crystal  symmetry  system  method  remark  result
BaLi4As2  R-3m  fixed BaLi4Sb2 cell  DFT (LDA)  -  hole effective mass mh* harmonically averaged over directions 0.285 m_e
Ba3In2O6  I4/mmm  -  optB88-vdW  -  hole effective mass mh* harmonically averaged over directions 1.003 m_e
LiH4PCO3  P2_1/c  -2.4% uniaxial deformation along [010]  r2SCAN+D3(BJ)  doubtful  hole effective mass mh* harmonically averaged over directions 4.646 m_e
CZSiS (Cu2ZnSiS4)  Pmn2_1  +3% uniaxial deformation along [010]  DFT-r2SCAN  -  hole effective mass mh* harmonically averaged over directions 0.892 m_e; strain energy per atom 4.735 meV per atom; applied uniaxial stress (σ > 0 for tension) 2.947 GPa
KAu2P  I-42d  -  TPSS  doubtful  hole effective mass mh* harmonically averaged over directions 0.233 m_e
LiNbTe2  P6_3/mmc  -  WC  -  hole effective mass mh* harmonically averaged over directions 0.847 m_e; polycrystalline shear modulus in the Voigt-Reuss-Hill approximation 35.47 GPa; modulus of elasticity (Hill average) 87.44 GPa; single-crystal elastic constant C11 110.5 GPa; single-crystal elastic constant C12 31.59 GPa
ordered Mg0.25Zn0.75Se  P-43m  -  DFT-r2SCAN  -  hole effective mass mh* harmonically averaged over directions 0.340 m_e; polycrystalline shear modulus in the Voigt-Reuss-Hill approximation 25.64 GPa; modulus of elasticity (Hill average) 67.43 GPa; single-crystal elastic constant C11 81.85 GPa; single-crystal elastic constant C12 50.18 GPa
HgCd6Te7  I-4m2  -  DFT-r2SCAN  -  hole effective mass mh* harmonically averaged over directions 0.179 m_e
Na2ZnSiSe4  I-4  under 6 GPa  vdW-DF  -  hole effective mass mh* harmonically averaged over directions 0.493 m_e
C18H12F4  P-1  -  r2SCAN+D3(BJ)  doubtful  hole effective mass mh* harmonically averaged over directions 0.583 m_e
Na2InBiBr6  R3  -  DFT (LDA)  doubtful  hole effective mass mh* harmonically averaged over directions 2.034 m_e
SiC2N4  Pn-3m  +3% biaxial strain parallel to (001)  DFT-PBEsol  doubtful  hole effective mass mh* harmonically averaged over directions 0.883 m_e